La2FeAlO6 (P4/mmm) / LDA (remark: doubtful) / magnetic moment per atom 0.23 μB/atom
CdZn2S2Te (Imm2) / HSE06@PBE / calculated VBM–CBM gap 1.22 eV
TaW (Cmmm), +1.2% biaxial strain in the (001) plane / PBEsol / lattice parameter along the a axis 3.242 Å / unit cell dimension b 4.618 Å / c-axis length 4.456 Å / mass per unit volume 18.16 g cm⁻³ / average nearest-neighbor distance 2.756 Å / minimum distance from Ta to its nearest neighbors 2.756 Å
Cu3PS2Se2 (C2) / PBEsol / minimum distance from Se to its nearest neighbors 2.277 Å / maximum distance from Se to its first-shell neighbors 2.414 Å
Zn4SeS3 (P-43m), 15 GPa / PBEsol / lattice parameter along the a axis 5.173 Å / mass per unit volume 5.238 g cm⁻³ / average nearest-neighbor distance 2.230 Å / minimum distance from S to its nearest neighbors 2.219 Å / maximum distance from S to its first-shell neighbors 2.219 Å / volumetric change -13.46 %
Ti2CN (P4/mmm), -1.6% [100] uniaxial strain / GFN1-xTB (tight binding) / min. optical phonon freq. at Γ (imag. as negative) 229.2 cm⁻¹
HfGe2SiO8 (P3m1) / AM05 / calculated E_g^dir 2.877 eV
SrFeNC2 (P4/mmm) / PBE / magnetic moment per atom 0.17 μB/atom
Ru2Br3I3 (Amm2) / PBE / DOS within ~0.2 eV of E_F 0.779 states/eV per atom
cubic cadmium difluoride, -3.6% (001) biaxial strain / PBEsol+D3(BJ) / strain-induced change in total energy 25.12 meV atom⁻¹ / average in-plane stress (tensile positive) -7.799 GPa
aluminium antimonide (AlSb) (F-43m) / GW (G0W0@PBE) / calculated VBM–CBM gap 1.75 eV; vs lab value: band gap = 1.58 eV (indirect)
Bi2Se (I41/amd) / PET-OMAD-S (machine-learned potential) / E_form -0.15 eV atom⁻¹
ScNi6C2Te2 (Pm), -1.2% biaxial strain in the (100) plane / PBEsol / maximum distance from C to its first-shell neighbors 2.046 Å / relative change in the (100) interplanar spacing 0.929 %
Ti2Nb3N5 (R-3m), +1% (11-20) biaxial strain / PBE / atomic volume 10.4 Å³ per atom
Ta4S3Se5 (Pm), +0.5% (001) biaxial strain / PBE+D3(BJ) (remark: doubtful) / DOS within ~0.4 eV of E_F 0.621 states/eV per atom
InBP2 (P3m1) / PBEsol / mass per unit volume 4.397 g cm⁻³ / average nearest-neighbor distance 2.123 Å / lattice parameter along the a axis 3.600 Å / c-axis length 6.312 Å / mean radius of the first coordination shell around the phosphorus site 2.108 Å
Mg2Zn3CdO6 (Cm), +3% [010] uniaxial strain / SevenNet-0+D3(BJ) (machine-learned potential) / strain-induced change in total energy 3.422 meV atom⁻¹ / stress along the uniaxial loading direction (positive for tension) 2.854 GPa
RbMgInP2 (P-4m2) / PBEsol / atomic volume 30.2 Å³ per atom
Zr2WMoN4 (Cm), +1% (001) biaxial strain / r2SCAN / maximum distance from Zr to its first-shell neighbors 2.347 Å / relative change in the (001) interplanar spacing -0.621 %
Ta4GeC3 (P-43m), at the lattice parameters of Ti4GeC3 / PET-OMAD-S (machine-learned potential) / bulk modulus B 235 GPa
Li2Ag4ZnPb (R-3m), -1.2% (0001) biaxial strain / RPBE+D3+SOC / DOS within ~0.2 eV of E_F 0.278 states/eV per atom
Ge2BiGaTe5 (R3m), on the lattice of Ge2BiSbTe5 / rev-vdW-DF2 / DOS within ~0.2 eV of E_F 0.313 states/eV per atom
CdZn4Se5 (I-4m2), under +1.5% shear between [110] and [001] / PET-MAD-S 1.6 (machine-learned potential) / strain-induced change in total energy 0.577 meV atom⁻¹ / tangential stress 0.509 GPa
AgMnF3 (Pm-3m) / PBE (remark: not the ground state) / magnetic moment per atom 0.00 μB/atom
LiCuIn2S4 (I-4) / r2SCAN / atomic volume 21.9 Å³ per atom
PtCuSn2 (Pnnm), +3% (001) biaxial strain, out-of-plane dimension fixed / LDA / DOS within ~0.2 eV of E_F 0.416 states/eV per atom
yttrium orthoniobate (YNbO4) (P2/c) / PBE / electron effective mass 1.98 m_0
silver monohydride (AgH) (P63mc) / PBEsol / min. optical phonon freq. at Γ (imag. as negative) 56.34 cm⁻¹ / average high-frequency dielectric constant 10.77 / zero-frequency electronic refractive index (directional average) 3.281
SnReS3Se (P3m1), 1.5 GPa / rVV10 / magnetic moment per atom 0.14 μB/atom
SnSiO4 (Cc) / PBE / atomic volume 20.0 Å³ per atom
WMo2 (P-3m1), -0.5% (0001) biaxial strain / EAM (force field) (remark: without LO-TO splitting) / highest-frequency Γ mode without LO–TO splitting 258 cm⁻¹
FeMn2Ni (P2/m) / PET-OMat-S (machine-learned potential) / E_form 0.05 eV atom⁻¹